Calculated properties

When aluminum (Al) (at 6 GPa) is calculated with DFT-r2SCAN, the lattice parameter along the a axis is 3.915 Å, the mass per unit volume is 2.987 g/cm³, the mean NN distance is 2.768 Å, the minimum distance from Al to its nearest neighbors is 2.768 Å, the maximum distance from Al to its first-shell neighbors is 2.768 Å and the (V − V_0)/V_0 is -5.495 %. As measured, Al (Fm-3m) at ambient pressure has a density of 2.699 g/cm³ (nominal density). As measured, Al (cubic, Fm-3m) at ambient pressure has a = 4.049 Å (300 K).